DFT results

optB88-vdW//rev-vdW-DF2 run on reaction Rh(cyclo[CH2CH2CHCHCH2CHCHCH])(acac)* → Rh(acac)* + cyclo[CH2CH2CHCHCH2CHCHCH]* on Rh(100), acac: acetylacetonate (remark: the same calculation in rev-vdW-DF2 missed its lab check; only an estimate, as no saddle converged) finished: E_TS − E_IS, with the adsorbed reactant as initial state = 1.10 eV
RPBE//rev-vdW-DF2 run on the reaction Al(acac)(CH3)* → Al(acac)* + CH3* on Ru(10-11), acac: acetylacetonate finished: E_TS − E_IS, with the adsorbed reactant as initial state = 0.88 eV
r2SCAN+rVV10//rev-vdW-DF2 run on CH3CH2CH2(ads) → CH3CHCH2(ads) + H(ads) on Al-terminated NiAl(100) (remark: the same calculation in rev-vdW-DF2 missed its lab check; the barrier may be too low, as DFT didn't follow the whole path) finished: E_TS − E_IS, with the adsorbed reactant as initial state = 0.96 eV
rev-vdW-DF2 run on AlH3Cl* → AlH3* + Cl* on Al/Cu-terminated η2-CuAl(001) (axes b < c < a) (remark: this method missed its lab check; an earlier saddle may be higher) finished: E_TS − E_IS, with the adsorbed reactant as initial state = 0.30 eV
r2SCAN+rVV10//rev-vdW-DF2 run on dissociation of adsorbed Al(CH3CH(CH2)CH3)F2 into adsorbed Al(CH3CH(CH2)CH3)F and F on Al/Ru-terminated RuAl(110) (remark: the same calculation in rev-vdW-DF2 missed its lab check; the slab's lower magnetic state isn't used; the top lies below the separated reactants or products) finished: E_TS − E_IS, with the adsorbed reactant as initial state = 0.37 eV, E_TS relative to the gas-phase reactant = -1.84 eV
r2SCAN+rVV10//rev-vdW-DF2 run on surface reaction MoCl4_ad → MoCl3_ad + Cl_ad on Si-terminated Mo3Si(110) in the presence of 14.8 coadsorbed H per nm², supercell area of 1.35 nm² (remark: the same calculation in rev-vdW-DF2 missed its lab check on clean surfaces' barriers; an adsorbed state may be short-lived; the saddle has no imaginary mode on a rigid slab; the layer rearranges into a higher form than its reference, and a lower one may exist) finished: E_TS − E_IS, with the adsorbed reactant as initial state = 0.59 eV
optB88-vdW//rev-vdW-DF2 run on SiHI2–H bond-breaking step SiH2I2* → SiHI2* + H* on Si-terminated NbSi2(10-12) with 7.8 CH3O nm⁻² preadsorbed, supercell area of 1.53 nm² (remark: the same calculation in rev-vdW-DF2 missed its lab check on clean surfaces' barriers; the surface itself rearranges; it may split as it lands; the barrier may be too high, as the path starts above the reactants' lowest state; the layer rearranges into a higher form than its reference, and a lower one may exist; the barrier may be too low, as DFT didn't follow the whole path) finished: E_TS − E_IS, with the adsorbed reactant as initial state = 1.46 eV
r2SCAN+rVV10//rev-vdW-DF2 run on the reaction MoO2I2* → MoO2I* + I* on Mo(110) precovered with 10.7 NH per nm², 1.12 nm² cell (remark: the same calculation in rev-vdW-DF2 missed its lab check on clean surfaces' barriers; the layer rearranges into a higher form than its reference, and a lower one may exist) finished: E_TS − E_IS, with the adsorbed reactant as initial state = 1.22 eV, E_TS relative to the gas-phase reactant = -2.29 eV, E_TS(covered) − E_TS(clean), both relative to the gas phase = 4.33 eV
optB88-vdW//rev-vdW-DF2 run on SiH3CH3* → SiH2CH3* + H* on Co/Si-terminated CoSi(100) with 4.3 preadsorbed PF3 per nm², supercell area of 1.17 nm² (remark: the same calculation in rev-vdW-DF2 missed its lab check on clean surfaces' barriers) finished: E_TS − E_IS, with the adsorbed reactant as initial state = 0.27 eV, E_a of the reverse step, with the products adsorbed apart as the reference = 0.09 eV, E_TS relative to the gas-phase reactant = -0.89 eV, E_TS(covered) − E_TS(clean), both relative to the gas phase = -0.01 eV
rev-vdW-DF2 run on CH2C(CH)N* → CH2CCH* + N* on θ-CuAl2(101) (Al/Cu-terminated) (remark: this method missed its lab check; the surface itself rearranges) finished: E_TS − E_IS, with the adsorbed reactant as initial state = 1.03 eV
rev-vdW-DF2 run on the reaction AlH3I* → AlH2I* + H* on Al-terminated D023-ZrAl3(110) (remark: this method missed its lab check) finished: E_TS − E_IS, with the adsorbed reactant as initial state = 0.09 eV
optB88-vdW//rev-vdW-DF2 run on MoCl5* dissociation to MoCl4* and Cl* on Mo/Si-terminated t-MoSi2(110) (remark: the same calculation in rev-vdW-DF2 missed its lab check) finished: E_TS − E_IS, with the adsorbed reactant as initial state = 0.39 eV, E_TS relative to the gas-phase reactant = -5.34 eV